Calculated properties

AgCu₂Al₄ (100) (space group I4mm, tetragonal), slab thickness = 4.1 Å / EAM (force field) (remark: doubtful: the cell's symmetry or starting geometry may have kept it from a lower structure) / surface energy: 1.35 J/m²
SrHN (110) (space group I4mm, tetragonal), slab thickness = 10.6 Å / PET-MAD-S 1.6+D3(BJ) (machine-learned potential) / surface energy: 0.34 J/m²
RuPt (space group R-3m), (11-20) surface, 6.8 Å film / DFT (LDA) (remark: doubtful: it includes the strain energy of another functional's geometry) / surface energy: 2.92 J/m²
AuAgIn (space group I4mm), (110) surface, 11.2 Å film / DFT (LDA) (remark: doubtful: it includes the strain energy of another functional's geometry) / surface energy: 1.02 J/m²
Ba₂MgAu (11-20) (space group R3m, rhombohedral), slab thickness = 9.5 Å / vdW-DF-C09 (remark: doubtful: it includes the strain energy of another functional's geometry) / surface energy: 0.70 J/m²
Be₂SnSiP₄ (100) (space group I-4, tetragonal), slab thickness = 7.8 Å / DFT (LDA) (remark: doubtful: it includes the strain energy of another functional's geometry) / surface energy: 1.36 J/m²
Co2AlSi (space group P4/mmm), (110) surface, 11.4 Å film / SCAN+rVV10 (remark: doubtful: it includes the strain energy of another functional's geometry) / surface energy: 2.42 J/m²
K2MnCl4Br2 (space group I4/mmm), (101) surface, 5.7 Å film / DFT-PBEsol / surface energy: 0.07 J/m²
La₄Ag₃Sn (100) (space group I4/mmm, tetragonal), slab thickness = 10.8 Å / DFT-PBEsol / surface energy: 0.83 J/m²
BaPdGe₂ (11-20) (space group R-3m, rhombohedral), slab thickness = 8.6 Å / hybrid DFT (HSE06) (remark: doubtful: it includes the strain energy of another functional's geometry) / surface energy: 0.69 J/m²
monoclinic HfO2 (space group P21/c), (100) surface, 10.0 Å film / DFT (r2SCAN) / surface energy: 1.91 J/m²
K₂HgGeSe₄ (100) (space group I-42m, tetragonal), slab thickness = 7.9 Å / hybrid DFT (HSE06) / surface energy: 0.16 J/m²
Ti₂In₂N (11-20) (space group R-3m, rhombohedral), slab thickness = 7.8 Å / SevenNet-0 (machine-learned potential) / surface energy: 1.06 J/m²
Y5ZrN6 (space group C2/m), (010) surface, 5.1 Å film / r²SCAN+SOC (remark: doubtful: it includes the strain energy of another functional's geometry) / surface energy: 2.50 J/m²
Sr₂Cu (010) (space group Pnma, orthorhombic), slab thickness = 8.6 Å / r²SCAN+SOC (remark: doubtful: it includes the strain energy of another functional's geometry) / surface energy: 0.56 J/m²
In₄NP₂As (010) (space group Cm, monoclinic), slab thickness = 8.0 Å / PET-MAD-S 1.6 (machine-learned potential) / surface energy: 0.59 J/m²
Ta₄Ru₅Zn (110) (space group P4/mmm, tetragonal), slab thickness = 8.9 Å / DFT (r2SCAN) / surface energy: 2.22 J/m²
Pb4SnS5 (space group C2/m), (100) surface, 12.0 Å film / HISS+SOC (remark: doubtful: it includes the strain energy of another functional's geometry) / surface energy: 0.21 J/m²
TaCuZn2 (space group P4/mmm), (110) surface, 5.9 Å film / MS1 (remark: doubtful: it includes the strain energy of another functional's geometry) / surface energy: 1.96 J/m²
Ti₄Ru (11-20) (space group R-3m, rhombohedral), slab thickness = 6.6 Å / r²SCAN+SOC (remark: doubtful: it includes the strain energy of another functional's geometry) / surface energy: 2.26 J/m²
Fr₂Ni₃Te₄ (110) (space group Fmmm, orthorhombic), slab thickness = 11.4 Å / HISS (remark: doubtful: it includes the strain energy of another functional's geometry) / surface energy: 0.62 J/m²
TiNb₄C₄ (001) (space group I4/m, tetragonal), slab thickness = 8.9 Å / hybrid DFT (HSE06) (remark: doubtful: it includes the strain energy of another functional's geometry) / surface energy: 1.90 J/m²
NaHS (11-20) (space group R3m, rhombohedral), slab thickness = 19.9 Å / PET-MAD-S 1.6 (machine-learned potential) / surface energy: 0.29 J/m²
AlB2PAs2 (space group Imm2), (100) surface, 3.5 Å film / DFT-PBEsol / surface energy: 0.88 J/m²
Ni₄Zn₃Ge (100) (space group I4/mmm, tetragonal), slab thickness = 5.7 Å / hybrid DFT (HSE06) (remark: doubtful: it includes the strain energy of another functional's geometry) / surface energy: 1.42 J/m²
MgLa₂Al (110) (space group Fm-3m, cubic), slab thickness = 5.4 Å / r²SCAN+SOC / surface energy: 0.88 J/m²
Ti₅Ru (10-10) (space group P6₃/mmc, hexagonal), slab thickness = 14.1 Å / PET-OMat-S (machine-learned potential) / surface energy: 1.59 J/m²
BaZn₂ (110) (space group Imma, orthorhombic), slab thickness = 10.5 Å / DFT (r2SCAN) (remark: doubtful: it includes the strain energy of another functional's geometry) / surface energy: 0.63 J/m²
Ca3SnSe4 (space group P4/mmm), (110) surface, 8.8 Å film / SCAN+rVV10 (remark: doubtful: it includes the strain energy of another functional's geometry) / surface energy: 0.51 J/m²
SrMgLaIn (space group F-43m), (110) surface, 8.4 Å film / r²SCAN+rVV10 / surface energy: 0.79 J/m²
Rb₂Cu₂ZrS₄ (010) (space group C2/m, monoclinic), slab thickness = 7.6 Å / DFT-PBEsol / surface energy: 0.52 J/m²
Rh5Al (space group Cmmm), (100) surface, 11.3 Å film / DFT (r2SCAN) / surface energy: 2.46 J/m²